Calculated properties

* platinum monoboride, slab cut parallel to the (11-20) plane, about 9 Å thick, with Ni for the outermost Pt: r²SCAN DOS within ~0.2 eV of EF 0.198 states/eV per atom
* cobalt nickel silicide (CoNiSi) (Pnma), (001) surface plane, 7.0 Å film: LDA DOS within ~0.2 eV of EF 0.840 states/eV per atom
* CsCl-type TlSm: LDA+U DOS within ~0.2 eV of EF 4.076 states/eV per atom, ⟨vF⟩ 1.022 10⁵ m/s, near-EF spin polarization 85.04 %, largest on-site spin moment 5.583 Bohr magnetons
* strontium platinum germanide (Sr3Pt4Ge2) (C2/m): r²SCAN+D3(BJ) DOS within ~0.2 eV of EF 0.389 states/eV per atom
* La2Cu3Al (P63/mmc), (10-10) surface, 14.4 Å film: r²SCAN+SOC DOS within ~0.2 eV of EF 0.518 states/eV per atom
* intermetallic BaAuNiSn2, slab cut parallel to the (100) plane, about 9 Å thick (on the ordered crystal's own axes), with In for the outermost Sn: HSE12s DOS within ~0.2 eV of EF 0.488 states/eV per atom
* intermetallic Pt4Pd4Zn (I4/mmm), (110) surface plane, 17.4 Å film: WC DOS within ~0.2 eV of EF 1.248 states/eV per atom
* iridium palladium arsenide (IrPd3As8) (R-3), (0001) surface plane, 10.4 Å film: r²SCAN DOS within ~0.2 eV of EF 0.481 states/eV per atom
* intermetallic HfPtPd2 (I4/mmm), (100) surface plane, 5.9 Å film: HSE12s DOS within ~0.2 eV of EF 0.368 states/eV per atom
* intermetallic MoPd5 (P-62m), (10-10) surface plane, 8.3 Å film: r²SCAN DOS within ~0.2 eV of EF 0.975 states/eV per atom
* intermetallic Ti4CuGa5 (P4/m), (110) surface plane, 13.1 Å film: r²SCAN+SOC DOS within ~0.2 eV of EF 0.673 states/eV per atom
* intermetallic PdAg4Sn (C2/m), (110) surface plane, 7.6 Å film: GGA-PBEsol DOS within ~0.2 eV of EF 0.344 states/eV per atom
* molybdenum chromium carbide (Mo3CrC4) (Imm2): LDA DOS within ~0.2 eV of EF 0.264 states/eV per atom
* tin germanide (SnGe2) (Imma): r²SCAN DOS within ~0.2 eV of EF 0.051 states/eV per atom
* intermetallic Pu2TaRh9 (P-3m1), (0001) surface plane, 6.8 Å film: r²SCAN+D3(BJ)-ATM DOS within ~0.2 eV of EF 1.659 states/eV per atom
* intermetallic Nb2Ru3In (P4/mmm), (110) surface plane, 9.0 Å film: HISS DOS within ~0.2 eV of EF 0.352 states/eV per atom
* intermetallic BaAg2Al, slab cut parallel to the (11-20) plane, about 11 Å thick (on the ordered crystal's own axes), with Li for the outermost Ag: HSE DOS within ~0.2 eV of EF 0.634 states/eV per atom
* YLaPS (R3m): HSEsol+SOC DOS within ~0.2 eV of EF 0.291 states/eV per atom, ⟨vF⟩ 8.078 10⁵ m/s
* lanthanum palladium silicide (LaPdSi) (P6_3/mmc), (11-20) surface plane, 6.3 Å film: r²SCAN DOS within ~0.2 eV of EF 0.986 states/eV per atom
* Mn2AlSi, (100) film, about 8 Å thick (on the ordered crystal's own axes), with In for the outermost Al: GGA-PBEsol DOS within ~0.2 eV of EF 0.680 states/eV per atom, near-EF spin polarization -5.87 %, largest on-site spin moment 2.734 Bohr magnetons
* yttrium titanium fluoride (YTiF6) (Fm-3m), (001) surface plane, 12.4 Å film: r²SCAN (remark: doubtful: the run may have ended in a false, metastable or unconverged electronic or spin state) DOS within ~0.2 eV of EF 0.391 states/eV per atom
* intermetallic Mg6RhAg2 (P-3m1), (10-10) surface plane, 8.0 Å film: vdW-DF (remark: doubtful) DOS within ~0.2 eV of EF 0.471 states/eV per atom
* intermetallic ZrGa2Al3, slab cut parallel to the (001) plane, about 12 Å thick (on the ordered crystal's own axes), with Ge for the outermost Al: HSE DOS within ~0.2 eV of EF 0.342 states/eV per atom
* intermetallic HfIr5Al4 (P4/mmm), (110) surface plane, 4.2 Å film: GGA-PBEsol DOS within ~0.2 eV of EF 0.630 states/eV per atom
* CoPd (P-6m2), (11-20) surface, 6.6 Å film: r²SCAN DOS within ~0.2 eV of EF 0.808 states/eV per atom, near-EF spin polarization -61.06 %, largest on-site spin moment 2.320 Bohr magnetons
* intermetallic Ti5WCo4 (P4/mmm), (110) surface plane, 4.3 Å film: r²SCAN+rVV10 (remark: doubtful) DOS within ~0.2 eV of EF 0.904 states/eV per atom
* intermetallic CaLa2Zn (Immm): mBEEF DOS within ~0.2 eV of EF 0.937 states/eV per atom, ⟨vF⟩ 3.184 10⁵ m/s
* chromium molybdenum arsenide (CrMoAs2) (Pmc2_1), (010) surface plane, 18.7 Å film: GGA-PBEsol DOS within ~0.2 eV of EF 0.905 states/eV per atom
* titanium molybdenum ruthenium nitride (TiMo2RuN4) (P-3m1), (11-20) surface plane, 7.1 Å film: r²SCAN+D3(BJ)-ATM (remark: doubtful: the average over energy may be far from the value at the Fermi level itself, and can even change the other way) DOS within ~0.2 eV of EF 0.599 states/eV per atom
* Bi2CuO4 (I4/mmm): HSE DOS within ~0.2 eV of EF 0.084 states/eV per atom
* diyttrium carbide (Fd-3m), (001) surface plane, 12.8 Å film: GGA-PBEsol DOS within ~0.2 eV of EF 0.948 states/eV per atom
* intermetallic Ti3WRu2 (P4/mmm), (110) surface plane, 8.7 Å film: HSE DOS within ~0.2 eV of EF 0.698 states/eV per atom